First-principles data

Formula; Case; Theory; Remark; Site energy relative to the O-site mean in charge state +1 [eV]
a-InGaZnO4 with interstitial H; site average, O bonded to 1×In + 2×Ga; r2SCAN; "a learned potential made the glass; not checked against measurements"; 0.09